VSi$_{2}$ [P6$_{2}$22], germanium dopant on a vanadium site by r2SCAN meta-GGA (remark: not checked against measurements) → formation energy relative to that of Ge's most stable site (extreme V-rich limit, where a native defect costs no energy) 5.63 eV, formation energy relative to that of Ge's most stable site (extreme Si-rich limit, where a native defect costs no energy) 0.37 eV, formation energy relative to that of Ge's most stable site (chemical potentials midway between their two extremes) 3.00 eV